{"compound": "tetragonal MgGaAlTe4", "space_group": "I-4", "system": "valence-band holes", "method": "HSE06 + spin-orbit coupling", "largest ratio of power factor to scattering time at 300 K [×10¹⁰ W/(m K² s)]": 7.9, "largest ratio of power factor to scattering time at 600 K [×10¹⁰ W/(m K² s)]": 23, "largest ratio of power factor to scattering time at 900 K [×10¹⁰ W/(m K² s)]": 36}
{"compound": "rhombohedral KIn3Cr2O8(OH)6", "space_group": "R-3m", "system": "n-type conduction", "method": "r²SCAN + spin-orbit coupling", "remark": "The electrons are so heavy that they may hop rather than move in bands, which the calculation assumes", "largest ratio of power factor to scattering time at 300 K [×10¹⁰ W/(m K² s)]": 11, "largest ratio of power factor to scattering time at 600 K [×10¹⁰ W/(m K² s)]": 11, "largest ratio of power factor to scattering time at 900 K [×10¹⁰ W/(m K² s)]": 9.1}
{"compound": "monoclinic indium(III) selenide", "space_group": "Cc", "system": "valence-band holes", "method": "HSE06 + spin-orbit coupling", "maximum PF/τ at 300 K with a Seebeck coefficient of at least 100 μV/K in magnitude [×10¹⁰ W/(m K² s)]": 6.1}
{"compound": "monoclinic Zn2TiF8", "space_group": "C2/m", "system": "valence-band holes", "method": "r²SCAN + spin-orbit coupling", "largest ratio of power factor to scattering time at 300 K [×10¹⁰ W/(m K² s)]": 23, "largest ratio of power factor to scattering time at 600 K [×10¹⁰ W/(m K² s)]": 38, "largest ratio of power factor to scattering time at 900 K [×10¹⁰ W/(m K² s)]": 44}
{"compound": "triclinic C2H9NO6P2", "space_group": "P-1", "system": "valence-band holes", "method": "r²SCAN + spin-orbit coupling", "largest ratio of power factor to scattering time at 300 K [×10¹⁰ W/(m K² s)]": 8.2, "largest ratio of power factor to scattering time at 600 K [×10¹⁰ W/(m K² s)]": 12, "largest ratio of power factor to scattering time at 900 K [×10¹⁰ W/(m K² s)]": 13}
{"compound": "strontium carbide-II", "space_group": "C2/c", "system": "n-type conduction", "method": "HSE06 + spin-orbit coupling", "largest ratio of power factor to scattering time at 300 K [×10¹⁰ W/(m K² s)]": 3.8, "largest ratio of power factor to scattering time at 600 K [×10¹⁰ W/(m K² s)]": 11, "largest ratio of power factor to scattering time at 900 K [×10¹⁰ W/(m K² s)]": 20}
{"compound": "monoclinic Ba2SnSbP", "space_group": "P2_1/m", "system": "n-type conduction", "method": "r²SCAN + spin-orbit coupling", "remark": "The undoped crystal's own electrons and holes change the coefficient by 10 μV/K or more up to 10¹⁸ per cm³ at 300 K, up to 10¹⁹ at 600 K and up to 10²⁰ at 900 K, and the second set's often at heavier doping and lower temperature too. Those values hang on the gap, and on giving electrons and holes the same relaxation time. r2SCAN usually makes a gap too narrow. HSE06 gives these bands a gap of 0.23 eV", "largest ratio of power factor to scattering time at 300 K [×10¹⁰ W/(m K² s)]": 4.2, "largest ratio of power factor to scattering time at 600 K [×10¹⁰ W/(m K² s)]": 16, "largest ratio of power factor to scattering time at 900 K [×10¹⁰ W/(m K² s)]": 29}
{"compound": "orthorhombic ordered Cd0.75Zn0.25O", "space_group": "Pmn2_1", "system": "valence-band holes", "method": "HSE06 + spin-orbit coupling", "maximum PF/τ at 300 K with a Seebeck coefficient of at least 100 μV/K in magnitude [×10¹⁰ W/(m K² s)]": 11}
{"compound": "rhombohedral barium hexafluoroplumbate", "space_group": "R-3", "system": "n-type conduction", "method": "r²SCAN + spin-orbit coupling", "largest ratio of power factor to scattering time at 300 K [×10¹⁰ W/(m K² s)]": 3.6, "largest ratio of power factor to scattering time at 600 K [×10¹⁰ W/(m K² s)]": 9.3, "largest ratio of power factor to scattering time at 900 K [×10¹⁰ W/(m K² s)]": 15}
{"compound": "monoclinic BaCu2F8", "space_group": "C2", "system": "valence-band holes", "method": "r²SCAN + spin-orbit coupling", "remark": "The undoped crystal's own electrons and holes change the coefficient by 10 μV/K or more up to 10¹⁹ per cm³ at 900 K, and the second set's often at heavier doping and lower temperature too. Those values hang on the gap, and on giving electrons and holes the same relaxation time. r2SCAN usually makes a gap too narrow. HSE06 gives these bands a gap of 3.42 eV; The holes are so heavy that they may hop rather than move in bands, which the calculation assumes", "largest ratio of power factor to scattering time at 300 K [×10¹⁰ W/(m K² s)]": 13, "largest ratio of power factor to scattering time at 600 K [×10¹⁰ W/(m K² s)]": 16, "largest ratio of power factor to scattering time at 900 K [×10¹⁰ W/(m K² s)]": 15}
{"compound": "monoclinic ordered Sn0.5Ge0.5Te", "space_group": "Pm", "system": "valence-band holes", "method": "r²SCAN + spin-orbit coupling", "remark": "The undoped crystal's own electrons and holes change the coefficient by 10 μV/K or more up to 10¹⁸ per cm³ at 300 K, up to 10¹⁹ at 600 K and up to 10¹⁹ at 900 K, and the second set's often at heavier doping and lower temperature too. Those values hang on the gap, and on giving electrons and holes the same relaxation time. r2SCAN usually makes a gap too narrow. HSE06 gives these bands a gap of 0.16 eV", "largest ratio of power factor to scattering time at 300 K [×10¹⁰ W/(m K² s)]": 18, "largest ratio of power factor to scattering time at 600 K [×10¹⁰ W/(m K² s)]": 53, "largest ratio of power factor to scattering time at 900 K [×10¹⁰ W/(m K² s)]": 86}
{"compound": "tetragonal InSn2Br5", "space_group": "I4/mcm", "system": "n-type conduction", "method": "HSE06 + spin-orbit coupling", "largest ratio of power factor to scattering time at 300 K [×10¹⁰ W/(m K² s)]": 7.5, "largest ratio of power factor to scattering time at 600 K [×10¹⁰ W/(m K² s)]": 19, "largest ratio of power factor to scattering time at 900 K [×10¹⁰ W/(m K² s)]": 33}